## Zr9Mo4Ru (P63/mmc)
DFT-r2SCAN results
electric field gradient V_zz at Ru: 10.3 ×10²¹ V/m²
asymmetry parameter η of the Ru EFG tensor: 0.00
Ru quadrupolar coupling constant C_Q (absolute value): 114 MHz
maximum ruthenium nuclear quadrupole resonance (NQR) frequency: 34.2 MHz

## tetragonal La2Ni3AgSi4 (P-4m2, tetragonal)
DFT-r2SCAN results
electric field gradient V_zz at La: 4.88 ×10²¹ V/m²
asymmetry parameter η of the La EFG tensor: 0.29
La quadrupolar coupling constant C_Q (absolute value): 24.3 MHz
maximum lanthanum nuclear quadrupole resonance (NQR) frequency: 5.16 MHz
electric field gradient V_zz at Ag: -1.24 ×10²¹ V/m²
asymmetry parameter η of the Ag EFG tensor: 0.00

## BaSrPdIn (R3m)
r2SCAN+rVV10 results
electric field gradient V_zz at Ba: -1.00 ×10²¹ V/m²
asymmetry parameter η of the Ba EFG tensor: 0.00
Ba quadrupolar coupling constant C_Q (absolute value): 5.72 MHz
maximum barium nuclear quadrupole resonance (NQR) frequency: 2.86 MHz
electric field gradient V_zz at Sr: 2.03 ×10²¹ V/m²
asymmetry parameter η of the Sr EFG tensor: 0.00

## orthorhombic Li2ScTiO4 (Imm2, orthorhombic)
r2SCAN+U results
electric field gradient V_zz at Sc: -2.62 ×10²¹ V/m²
asymmetry parameter η of the Sc EFG tensor: 0.94
Sc quadrupolar coupling constant C_Q (absolute value): 13.9 MHz
maximum scandium nuclear quadrupole resonance (NQR) frequency: 2.70 MHz
electric field gradient V_zz at Ti: 6.42 ×10²¹ V/m²
asymmetry parameter η of the Ti EFG tensor: 0.30

## Na2HAt (P4/nmm)
DFT-r2SCAN results
electric field gradient V_zz at H: -0.01 ×10²¹ V/m²
asymmetry parameter η of the H EFG tensor: 0.00
H quadrupolar coupling constant C_Q (absolute value): 0.0007 MHz
maximum hydrogen nuclear quadrupole resonance (NQR) frequency: 0.0005 MHz
electric field gradient V_zz at At: -4.83 ×10²¹ V/m²
asymmetry parameter η of the At EFG tensor: 0.00

## trigonal NaLaMgH6 (P3, trigonal)
DFT-r2SCAN results
electric field gradient V_zz at Na: -0.011 ×10²¹ V/m²
asymmetry parameter η of the Na EFG tensor: 0.00
Na quadrupolar coupling constant C_Q (absolute value): 0.026 MHz
maximum sodium nuclear quadrupole resonance (NQR) frequency: 0.013 MHz
electric field gradient V_zz at La: -9.76 ×10²¹ V/m²
asymmetry parameter η of the La EFG tensor: 0.00

## tetragonal Hf2MoRu5B2 (P4/mbm, tetragonal)
DFT-r2SCAN results
electric field gradient V_zz at Hf: -5.20 ×10²¹ V/m²
asymmetry parameter η of the Hf EFG tensor: 0.57
Hf quadrupolar coupling constant C_Q (absolute value): 424 MHz
maximum hafnium nuclear quadrupole resonance (NQR) frequency: 87.7 MHz
electric field gradient V_zz at Mo: -0.81 ×10²¹ V/m²
asymmetry parameter η of the Mo EFG tensor: 0.00

## tetragonal YCuAs2 (P4/nmm, tetragonal)
DFT-r2SCAN results
electric field gradient V_zz at Y: 1.29 ×10²¹ V/m²
asymmetry parameter η of the Y EFG tensor: 0.00
electric field gradient V_zz at Cu: 0.95 ×10²¹ V/m²
asymmetry parameter η of the Cu EFG tensor: 0.00
Cu quadrupolar coupling constant C_Q (absolute value): 5.04 MHz
maximum copper nuclear quadrupole resonance (NQR) frequency: 2.52 MHz

## monoclinic C12HNF10 (C2, monoclinic)
r2SCAN+rVV10 results
electric field gradient V_zz at H: 3.64 ×10²¹ V/m²
asymmetry parameter η of the H EFG tensor: 0.23
H quadrupolar coupling constant C_Q (absolute value): 0.251 MHz
maximum hydrogen nuclear quadrupole resonance (NQR) frequency: 0.203 MHz
electric field gradient V_zz at N: -11.4 ×10²¹ V/m²
asymmetry parameter η of the N EFG tensor: 0.24

## orthorhombic Sc3Fe2Ge7 (Cmmm, orthorhombic)
DFT-r2SCAN results
electric field gradient V_zz at Fe: -0.86 ×10²¹ V/m²
asymmetry parameter η of the Fe EFG tensor: 0.46

## rhombohedral AgIn(SeO4)2 (R-3, rhombohedral)
DFT-r2SCAN results
electric field gradient V_zz at Se: -6.95 ×10²¹ V/m²
asymmetry parameter η of the Se EFG tensor: 0.00

## tetragonal Fr2AgF8 (I4/mmm, tetragonal)
DFT-r2SCAN results
electric field gradient V_zz at Fr: 1.23 ×10²¹ V/m²
asymmetry parameter η of the Fr EFG tensor: 0.01
electric field gradient V_zz at Ag: -16.1 ×10²¹ V/m²
asymmetry parameter η of the Ag EFG tensor: 0.00

## BaSn2O3 (C2/m)
r2SCAN+rVV10 results
electric field gradient V_zz at Ba: 7.48 ×10²¹ V/m²
asymmetry parameter η of the Ba EFG tensor: 0.22
Ba quadrupolar coupling constant C_Q (absolute value): 42.7 MHz
maximum barium nuclear quadrupole resonance (NQR) frequency: 21.5 MHz

## tetragonal Nb2NiCu (P4/mmm, tetragonal)
DFT-r2SCAN results
electric field gradient V_zz at Nb: -2.39 ×10²¹ V/m²
asymmetry parameter η of the Nb EFG tensor: 0.11
Nb quadrupolar coupling constant C_Q (absolute value): 18.5 MHz
maximum niobium nuclear quadrupole resonance (NQR) frequency: 3.08 MHz
electric field gradient V_zz at Ni: -1.89 ×10²¹ V/m²
asymmetry parameter η of the Ni EFG tensor: 0.00

## HfPt2Zn (I4/mmm)
DFT-r2SCAN results
electric field gradient V_zz at Hf: -5.27 ×10²¹ V/m²
asymmetry parameter η of the Hf EFG tensor: 0.00
Hf quadrupolar coupling constant C_Q (absolute value): 429 MHz
maximum hafnium nuclear quadrupole resonance (NQR) frequency: 91.9 MHz
electric field gradient V_zz at Zn: 0.57 ×10²¹ V/m²
asymmetry parameter η of the Zn EFG tensor: 0.00

## orthorhombic IrAsS (Pca21, orthorhombic)
DFT-r2SCAN results
electric field gradient V_zz at As: 26.8 ×10²¹ V/m²
asymmetry parameter η of the As EFG tensor: 0.04
As quadrupolar coupling constant C_Q (absolute value): 201 MHz
maximum arsenic nuclear quadrupole resonance (NQR) frequency: 101 MHz
electric field gradient V_zz at S: 5.16 ×10²¹ V/m²
asymmetry parameter η of the S EFG tensor: 0.10

## trigonal Zr3GaCN (P-3m1, trigonal)
DFT-r2SCAN results
electric field gradient V_zz at Ga: -16.3 ×10²¹ V/m²
asymmetry parameter η of the Ga EFG tensor: 0.00
Ga quadrupolar coupling constant C_Q (absolute value): 67.4 MHz
maximum gallium nuclear quadrupole resonance (NQR) frequency: 33.7 MHz
electric field gradient V_zz at C: 0.53 ×10²¹ V/m²
asymmetry parameter η of the C EFG tensor: 0.00

## C30H30N2O16Y2 (P-1)
r2SCAN+rVV10 results
electric field gradient V_zz at N: -7.27 ×10²¹ V/m²
asymmetry parameter η of the N EFG tensor: 0.11
N quadrupolar coupling constant C_Q (absolute value): 3.60 MHz
maximum nitrogen nuclear quadrupole resonance (NQR) frequency: 2.80 MHz
electric field gradient V_zz at Y: 3.87 ×10²¹ V/m²
asymmetry parameter η of the Y EFG tensor: 0.67

## Ba2FeSbO6 (Fm-3m)
r2SCAN+U results
electric field gradient V_zz at Ba: -0.059 ×10²¹ V/m²
asymmetry parameter η of the Ba EFG tensor: 0.00
Ba quadrupolar coupling constant C_Q (absolute value): 0.339 MHz
maximum barium nuclear quadrupole resonance (NQR) frequency: 0.170 MHz
electric field gradient V_zz at Fe: -0.069 ×10²¹ V/m²
asymmetry parameter η of the Fe EFG tensor: 0.00

## LiCuPaTe3 (Cmcm)
r2SCAN+rVV10 results
electric field gradient V_zz at Li: 0.109 ×10²¹ V/m²
asymmetry parameter η of the Li EFG tensor: 0.01
Li quadrupolar coupling constant C_Q (absolute value): 0.105 MHz
maximum lithium nuclear quadrupole resonance (NQR) frequency: 0.053 MHz
electric field gradient V_zz at Cu: -1.01 ×10²¹ V/m²
asymmetry parameter η of the Cu EFG tensor: 0.76

## trigonal LiTlNpCl6 (P-31c, trigonal)
r2SCAN+U results
electric field gradient V_zz at Li: -0.009 ×10²¹ V/m²
asymmetry parameter η of the Li EFG tensor: 0.00
Li quadrupolar coupling constant C_Q (absolute value): 0.0088 MHz
maximum lithium nuclear quadrupole resonance (NQR) frequency: 0.0044 MHz
electric field gradient V_zz at Tl: -4.01 ×10²¹ V/m²
asymmetry parameter η of the Tl EFG tensor: 0.00

## Rb2NaZnF6 (Fm-3m)
DFT-r2SCAN results
electric field gradient V_zz at Rb: 0.00 ×10²¹ V/m²
electric field gradient V_zz at Na: 0.00 ×10²¹ V/m²
electric field gradient V_zz at Zn: 0.00 ×10²¹ V/m²
electric field gradient V_zz at F: 12.8 ×10²¹ V/m²
asymmetry parameter η of the F EFG tensor: 0.00

## triclinic C8H14AgNO5S (P-1, triclinic)
r2SCAN+rVV10 results
electric field gradient V_zz at S: -1.01 ×10²¹ V/m²
asymmetry parameter η of the S EFG tensor: 0.36
S quadrupolar coupling constant C_Q (absolute value): 1.69 MHz
maximum sulfur nuclear quadrupole resonance (NQR) frequency: 0.865 MHz

## monoclinic Rb2SrNpO4 (P2/m, monoclinic)
r2SCAN+U results
electric field gradient V_zz at Sr: 10.2 ×10²¹ V/m²
asymmetry parameter η of the Sr EFG tensor: 0.57
Sr quadrupolar coupling constant C_Q (absolute value): 75.4 MHz
maximum strontium nuclear quadrupole resonance (NQR) frequency: 12.2 MHz